We ran PW91 on the (111) surface of LaB6 (Pm-3m) (9.5 Å film) and found that its D(E) averaged from about 0.2 eV below to about 0.2 eV above E_F is 0.085 states/eV per atom.